{"compound": "Sr2TiSnO6", "space_group": "#12", "method": "HSE06", "computed band gap [eV]": 4.69}
{"compound": "MgNiRhGa", "space_group": "#216", "method": "r2SCAN", "cell volume per atom [Å3/atom]": 13.3}
{"compound": "ScHf2Zr4", "space_group": "#166", "method": "r2SCAN", "intensity reflection coefficient at 450 nm [%]": 59, "intensity reflection coefficient at 550 nm [%]": 61, "intensity reflection coefficient at 633 nm [%]": 59, "intensity reflection coefficient at 650 nm [%]": 58}
{"compound": "Ni3CuC", "space_group": "#221", "method": "r2SCAN", "volume magnetization μ0M [T]": 0.20, "spin polarisation at the Fermi level [%]": 52}
{"compound": "Ba4Pt3Au", "space_group": "#25", "method": "r2SCAN", "worst-axis ρ0λ [×10⁻¹⁶ Ω m²]": 48.3}
{"compound": "TlPbO(AsO4)", "space_group": "#15", "method": "r²SCAN shifted to the HSE06 gap", "threshold energy for direct absorption of 1 per micrometer [eV]": 3.77, "computed absorption onset energy minus bandgap [eV]": 0.11, "threshold energy for direct absorption of 10 per micrometer [eV]": 4.07, "optical absorption coefficient for vertical transitions at a wavelength of 589 nm [per μm]": 0.00, "η_max of an ideal 0.5 μm thick solar cell (direct transitions only) [%]": 0.3}
{"compound": "Fe4RhPt", "space_group": "#216", "method": "r²SCAN + SOC", "spin magnetization [T]": 1.87}
{"compound": "Y4InSe3", "space_group": "I4/mmm", "method": "r²SCAN+rVV10", "formation enthalpy [eV atom⁻¹]": -1.70}
{"compound": "Sc4SbTeSe2", "space_group": "#10", "method": "r2SCAN", "formation enthalpy [eV atom⁻¹]": -1.50}
{"compound": "EuCdSn", "space_group": "#186", "method": "r2SCAN", "EFG tensor eigenvalue Vzz for Eu [×10²¹ V/m²]": 0.01, "EFG tensor eigenvalue Vzz for Cd [×10²¹ V/m²]": 5.97, "EFG asymmetry (Cd)": 0.00, "EFG tensor eigenvalue Vzz for Sn [×10²¹ V/m²]": 1.41, "EFG asymmetry (Sn)": 0.00}
{"compound": "lithium indium molybdate", "space_group": "#15", "method": "r2SCAN", "2p-projected electron count per O site in the occupied bands": 4.8, "VBM-referenced center of mass of the occupied O 2p partial DOS [eV]": -2.13}
{"compound": "Rb2CdP2O7", "space_group": "#14", "method": "r2SCAN", "EFG tensor eigenvalue Vzz for Cd [×10²¹ V/m²]": 5.02, "EFG asymmetry (Cd)": 0.18}